First-principles data

BiRhO$_{2}$S [P4mm] by r2SCAN+rVV10 → computed E$_{g}$ 0.0 eV